When Cd3HgTe4 (Amm2) is calculated with HSE, the computed bandgap is 0.98 eV. Experimentally, Cd0.75Hg0.25Te (alloy, F-43m) has an optical gap of 1.03 eV (film, electrodeposited, annealed at 300 C, optical absorption).
When trigonal TiP₂O₆F₂ (P-3, no. 147) (pressurized to 1 GPa) is calculated with CAM-B3LYP (remark: doubtful: the step to a band edge, which was taken from another method's bands, may not hold here), the computed bandgap is 7.75 eV.
When monoclinic PtAuO₂ (P2/m, no. 10) (-1% [001] uniaxial strain) is calculated with GGA-PBEsol, the computed bandgap is 0.00 eV.
When monoclinic HfPt₂Se₄Te₂ (Cm, no. 8) (+2% (001) biaxial strain, out-of-plane dimension fixed) is calculated with DFT-LDA, the computed bandgap is 0.00 eV.
We ran DFT-LDA on rhombohedral Ag₃Cu₃Sn₂ (R3m, no. 160) (pressurized to 4.5 GPa) and found that its computed bandgap is 0.00 eV.
When Pb3Sb2O8 (C2/m) is calculated with rev-vdW-DF2, the computed bandgap is 1.66 eV.
When BaLa5Se8 (I-4) is calculated with r²SCAN, the computed bandgap is 0.00 eV.
We ran CAM-B3LYP on orthorhombic Ag₂ZnCl₄ (Ama2, no. 40) and found that its computed bandgap is 6.26 eV.
We ran HSE on cubic tin disulfide (Fd-3m, no. 227) and found that its computed bandgap is 2.08 eV. Measurements on SnS2 (CdI2 type, berndtite, P-3m1) find a band gap of 2.2 eV.
We ran HSE on cubic CoPO (P2₁3, no. 198) and found that its computed bandgap is 2.92 eV.
When Ta2Cr (I4/mmm) (+1% uniaxial strain along [110]) is calculated with HSEsol+SOC, the computed bandgap is 0.00 eV.
When tetragonal ZrNi₂In₅ (I4/mmm, no. 139) (+1% isotropic strain within the (001) plane) is calculated with AM05, the computed bandgap is 0.00 eV.
When cubic K₂AgLaCl₆ (Fm-3m, no. 225) is calculated with HSE06@PBE, the computed bandgap is 4.61 eV.
When Ca2LaAsO6 (P21/c) is calculated with GGA-PBEsol, the computed bandgap is 2.97 eV.
When rhombohedral LuAlH₆ (R-3m, no. 166) is calculated with PBEsol+U+SOC (remark: doubtful: differences from other cells or methods may come from unequal k-meshes, smearings or other settings), the computed bandgap is 1.72 eV.
When rhombohedral CaMn₃SiGe₃O₁₂ (R-3, no. 148) is calculated with PBEsol+DMFT (remark: not the ground state), the computed bandgap is 2.89 eV.
We ran evGW0@r2SCAN on monoclinic CdAl₄Se₇ (C2/c, no. 15) and found that its computed bandgap is 2.30 eV.
We ran WC on orthorhombic Ag₂HgSiS₄ (Pmn2₁, no. 31) (-4.5% isotropic strain within the (001) plane) and found that its computed bandgap is 0.43 eV.
When tetragonal RuIn₃ (P4₂/mnm, no. 136) is calculated with HSE, the computed bandgap is 0.57 eV.
When orthorhombic Sr₂LuInTe₄ (Imma, no. 74) (ordering with C2/m symmetry, 62% of pairs unlike) is calculated with HSE, the computed bandgap is 0.00 eV.
When tetragonal LiAgAlInS₄ (I-4, no. 82) ([001]–[100] shear strain: +2.25%) is calculated with SG4, the computed bandgap is 1.82 eV.
We ran SCAN on tetragonal CaPdCuGa₂ (I-4m2, no. 119) and found that its computed bandgap is 0.00 eV.
When tetragonal KLiCrO₄ (I-4, no. 82) (+2% (001) biaxial strain, out-of-plane dimension fixed) is calculated with HSE, the computed bandgap is 4.58 eV.
We ran r²SCAN on δ-AuSn (P63/mmc) (-1% biaxial strain in the (0001) plane) and found that its computed bandgap is 0.00 eV. Experiment gives unstrained AuSn (B8_1, P63/mmc) a band gap of 0 eV (a metal, no gap).